Calculated properties

compound	symmetry	case	functional	remark	result
a rearranged form of fluorinated hexagonal La2O3(0001), with F, after replacing 0.8 O per nm² by 2 F each	-	1.20 nm² cell	r²SCAN+rVV10	-	valence band maximum of the slab's upper half relative to vacuum -6.33 eV; LUMO energy of the top half of the slab with respect to the vacuum level -1.09 eV
Ge•(Si₂Ge) dangling bond near the relaxed Si0.75Ge0.25(001)/SiO2 boundary	-	1.4 Å into the Si0.75Ge0.25 from interface 1, total charge 0, reaction: Ge• + HF → Ge-F + H	HISS	one path at one site in one model; not checked against measurements	reaction energy at infinite separation of reactants and products 1.39 eV
α-cristobalite SiO2(101) with 4.9 single silanols per nm²	-	band of the O-H stretch of weakly hydrogen-bonded OH bonded to Si (the higher in wavenumber of 2 such; 2 modes per cell) at the reacting site before the step O-H* + Mo(NMe2)4 → O-Mo(NMe2)3* + HNMe2, 1.6 nm² cell	GGA-PBEsol	-	average length of the stretching bonds 0.979 angstrom
H interstitial near the Al2SiO5/GaN(0001) interface	-	a-Al2SiO5/GaN(000-1) (N face) interface 2, 3.3 Å into the a-Al2SiO5, 1 O bonded at q = +1, 2 Al bonded at q = -1	HISS	one site in one model; one charge is only metastable; the same calculation in HSE06 missed its lab check	+1/0 CTL relative to the GaN VBM 5.63 eV
CoCp(CO)2 adsorbed on bare wurtzite ZnO(10-10)	-	not dissociated, surface concentration 0.75E14 cm-2	RPBE-D3//r²SCAN+rVV10	not checked against measurements	adsorption energy E_ads (negative = exothermic) -1.59 eV
AlN(10-10), with one NH2 on each top Al and one H on each top N	-	etch step *NH + HI(g) → I (held as an anion, near the surface but with no covalent bond to it) + *NH-H (HI splitting its H-I bond), 0.93 nm² cell	HSE06-D3(BJ)//r²SCAN+rVV10	not checked against measurements; other bonds change too	energy of reaction (infinitely separated reactants to product) -1.89 eV
amorphous In-Zn mixed oxide with a molar In-to-Zn ratio of 5:1	-	In atom (neighbours O at 2.13, 2.17, 2.19, 2.20 and 2.37 Å; H at 1.91 Å; nearest metal Zn at 2.75 Å; 1.91 Å from the defect) at interstitial H (charge -1; as H on metal; nearest metals In at 1.9 Å, In at 1.9 Å, In at 3.2 Å, In at 3.2 Å and In at 3.5 Å)	HSE06 ΔSCF on r²SCAN geometries	not checked against measurements; a learned potential made the glass; usually not the lowest form at this charge; includes a lasting rearrangement of the glass; without the cell's charged background, about 0.2 eV higher per unit of positive charge	ΔBE(In 3d) relative to the In mean in the defect-free film 0.04 eV
gaseous RuH2Cl2	-	name: dichlorodihydridoruthenium	binary-encounter-Bethe (BEB) theory on G0W0 levels//ωB97X-D3(BJ)	not checked against measurements	total ionization cross section at an incident electron energy of 12 eV 0.286 Å²; total ionization cross section at an incident electron energy of 15 eV 2.06 Å²; total ionization cross section at an incident electron energy of 20 eV 5.40 Å²; total ionization cross section at an incident electron energy of 30 eV 9.58 Å²; total ionization cross section at an incident electron energy of 50 eV 12.7 Å²; total ionization cross section at an incident electron energy of 70 eV 13.3 Å²
planar-constrained hexagonal h-AlN with 4.17% of the cations replaced by Mg and 4.17% by Ge	-	fully relaxed, single Al44Mg2Ge2N48 SQS	r²SCAN+rVV10	-	effective coordination number of nitrogen 4.7; average length of bonds to N 1.949 angstrom
Cl-terminated Si0.5Ge0.5(100)-(2×1) (one Cl per dimer atom)	-	one impact of a neutral 50 eV Kr atom, perpendicular incidence, path 0.53 Å from Cl lying 2.0 Å above the top and 1.22 Å from Ge lying at the top itself, slab temperature 0 K, depths referenced to the highest host atom, positive downward	r²SCAN molecular dynamics	one trajectory, not a mean	projectile kinetic energy E_k at time 0.8 fs 50.02 eV; projectile kinetic energy E_k at time 6.7 fs 49.97 eV; projectile kinetic energy E_k at time 12.6 fs 49.24 eV; projectile kinetic energy E_k at time 18.6 fs 44.73 eV; projectile kinetic energy E_k at time 25.3 fs 28.16 eV; projectile kinetic energy E_k at time 26.4 fs 24.77 eV
In-O bond breaking in In(OH)2(H2O)-OSn(OH)3 by aqueous OH⁻, as a cluster model of an oxide of In, Ga, Zn or Sn (IGZO, ITO and the like)	-	hydrolysis in 1 M etchant with 3 extra explicit solvent waters	PBE0-D3(BJ)/SMD//B3LYP-D4	this method missed its lab check; includes the metal's uptake of water; the metal may hold too few waters; forms with a further bridge, which can be much lower, were left out	free energy of the activated complex relative to the isolated reactants, In-O rupture and H transfer, 25 °C -72.1 kJ/mol
NH2NH on Me-amd-precovered Ru(0001) (3.1 Me-amd/nm²)	-	1.59 nm² cell, Me-amd: N,N'-dimethylacetamidinate	rev-vdW-DF2	-	Bader net charge Q_ads -0.33 e; adsorption-induced work function change -0.10 eV; highest harmonic wavenumber of the adsorbate 3361 1/cm
monoclinic ordered Ga0.125Al0.875N	Cm	lithium interstitial, ordered alloy	HSE	-	nearest-neighbor Li-N distance (charge state +1) 1.93 angstrom
AlH(CH3)2Cl_ads + Cu_ads → AlH(CH3)Cl_ads + Cu(CH3)_ads on the η2-CuAl(001) surface (axes b < c < a) terminated by both Al and Cu	-	-	harmonic transition-state theory on rev-vdW-DF2	this method missed its lab check on barriers; the saddle is only one stage's, and another may be higher; DFT didn't follow the whole path	lg(k_f/s⁻¹) at 200 °C, site-normalised, unit coverages 4.3; lg(k_f/s⁻¹) at 300 °C, site-normalised, unit coverages 5.7; lg(k_f/s⁻¹) at 400 °C, site-normalised, unit coverages 6.7; log10 of the site-normalized backward rate constant in s⁻¹ at unit coverages, 300 °C 2.3
amorphous mixed oxide of indium, gallium and zinc in the atomic proportions 1:4:1	-	O atom (bonded to 2 In and 1 Ga at 1.87 to 2.18 Å), undefected host, quenched structure no. 6	r²SCAN with semicore states	such values missed their lab check; a learned potential made the glass	¹⁷O quadrupole coupling constant (C_Q) 5.33 MHz
Be-substituted AlAs (F-43m, 3.12% Be occupancy on the Al site, 6.8×10²⁰ cm⁻³)	-	periodically doped with neutral impurities, r2SCAN cell parameters from before doping, excluding SOC	LAK on r²SCAN geometries	the same calculation in HSE06 missed its lab check	rigid-band optical mass of the undoped host at the same hole density 0.568 m_0; unscreened plasmon energy of the undoped host at matched hole density in the rigid-band approximation (RBA) 1.29 eV
orthorhombic N2OSi2	Cmc21	sinoite-type, c < b < a setting, (100)[001] shear, all other stress components relaxed	r²SCAN	-	relative volume change at 1.4% shear strain 0.0 %; relative volume change at 3.5% shear strain 0.0 %; relative volume change at 7% shear strain -0.2 %; relative volume change at 10.5% shear strain -0.4 %; relative volume change at 14% shear strain -0.6 %; relative volume change at 17.5% shear strain -1.0 %
amorphous In-Ga mixed oxide with a molar In-to-Ga ratio of 1:5	-	O atom (neighbours Ga at 1.83 Å (which has 4 O), Ga at 1.86 Å (4 O), In at 2.15 Å (6 O)), quenched structure 6, no defects, broadening of 1 eV, energy axis shifted so the ZnO peak matches experiment	r²SCAN with a full core hole	not checked against measurements; a learned potential made the glass	oxygen K-edge photoabsorption cross section at peak 1 of 3 1.26 Mb; X-ray absorption cross-section σ at the 2nd of 3 O K-edge peaks 0.84 Mb; O K-edge absorption cross section at the 3rd of 3 peaks 0.64 Mb
otherwise H-passivated Si(001)-(2×1) surface	-	band of the bend of CH bonded to C and Si (the higher in wavenumber of 2 such; one mode per cell) at the reacting site after the step C2H2(g) → C2H2* (at the two atoms of one dimer (bare Si and bare Si)), 2.4 nm² per periodic cell	r²SCAN+rVV10	not checked against measurements; the product may have lower forms	absolute IR intensity A per cell (E-field perpendicular to the surface) 0.0 km/mol
Si3N4/GaN system (polar GaN orientations)	-	N dangling bond (backed by two Si) (charge -1; 3.2 Å into the amorphous Si3N4 from the interface at the Ga face (0001) of GaN; nearest its centre are N at 0.0 Å, Si at 1.7 Å and Si at 1.7 Å) in a stack	PBEsol on HSE06 geometries	atoms' shifts narrowly missed their lab check; one small model of the interface; the defect has rebonded away from its first site	initial-state N 1s core-level shift (CLS) in binding energy due to the defect for a single atom at 2.9 Å from its centre (higher in value of 2 inequivalent sites there) -0.21 eV; defect-induced N 1s core-level binding energy shift (initial-state approximation, single atom at 3.1 Å from the defect centre, lower-valued of 2 groups there) -0.27 eV; initial-state N 1s core-level shift (CLS) in binding energy due to the defect for a single atom at 3.1 Å from its centre (higher in value of 2 inequivalent sites there) -0.13 eV; defect-induced N 1s core-level binding energy shift (initial-state approximation, single atom at 3.4 Å from the defect centre, lower-valued of 2 groups there) -0.46 eV; initial-state N 1s core-level shift (CLS) in binding energy due to the defect for a single atom at 3.4 Å from its centre (higher in value of 2 inequivalent sites there) -0.26 eV; defect-induced Si 2p BE shift in the initial-state approximation (one atom, 3.5 Å from the defect center) -0.21 eV
cubic HfN	Fm-3m	bromine diffusing interstitially, stable configuration: substitutional Br on the N sublattice plus the ejected N atom	PBEsol + harmonic transition-state theory on rescaled r²SCAN geometries and vibrations	not checked against measurements; the small cell strains the interstitial, raising its energy; the small cell strains the saddle, raising its energy; most of the impurity would be trapped at vacancies, so a measured diffusivity would be lower	log10 of the diffusion coefficient in m²/s at 100 °C -42.9; log10 of the diffusion coefficient in m²/s at 400 °C -27.0; log10 of the diffusion coefficient in m²/s at 800 °C -19.6; diffusion E_a (local Arrhenius slope, 400 °C) 2.64 eV; log10 of the diffusion pre-exponential factor D_0 (m²/s) at 400 °C -7.2
outward diffusion of H at the Cu(100) surface	-	the most weakly bound atom of an adsorbed layer of 10.2 H atoms/nm² (6 per cell), with the others left on the surface, from its most stable site up to 2.15 Å deep to that on the surface, no tunneling	rev-vdW-DF2 + harmonic transition-state theory	not checked against measurements; a host atom moved far off its site; metastable, as a structure with another adatom moved lies lower; rough, as the saddle is mainly a motion of other atoms; the saddle leads to a state with another adatom moved; almost no barrier, so only a formal rate	common logarithm of the first-order rate constant (s⁻¹) at 200 °C 13.0; common logarithm of the first-order rate constant (s⁻¹) at 300 °C 13.1; common logarithm of the first-order rate constant (s⁻¹) at 400 °C 13.1
Si vacancy with added H near the interface of SiO2 on Si(001) (model 3)	-	depth in Si = 3.4 Å, relative to interface 1	TASK	one site in one model; one charge is only metastable; includes a wider rearrangement of the stack; its rebonding leaves an atom further out short of a bond; the same calculation in HSE06 missed its lab check	+1/0 trap level above the silicon valence band edge -0.46 eV
Be-doped tetragonal (P42/nmc) HfO2 with Be on 3.12% of cation sites and compensating vacancies on 1.56% of O sites	-	in-plane lattice fixed to the polar phase's (111) plane at -2% biaxial strain, most stable orientation of this phase, one Hf31BeO63 special quasirandom structure	GGA-PBEsol	not checked against measurements; the tetragonal cell is distorted, and is tetragonal only on average	smallest pseudocubic lattice constant 5.064 angstrom; intermediate-length cell edge in the pseudocubic setting 5.064 angstrom; longest pseudocubic lattice constant 5.112 angstrom